Crystal; Case; Method; Remark; Mean bond length ⟨r⟩ of the stretching bonds [Å]
Q³ α-cristobalite SiO₂(101) surface (4.9 SiOH nm⁻²); "band of the O-H stretch of weakly hydrogen-bonded OH bonded to Si (the higher in wavenumber of 2 such; 2 modes per cell) at the reacting site after the step O-MoOCl3* + H → O-MoOCl2* + HCl (earlier: MoOCl4 binds at O-H and loses Cl as HCl), cell covering 1.6 square nanometres"; PBEsol; the product may have lower forms; 0.980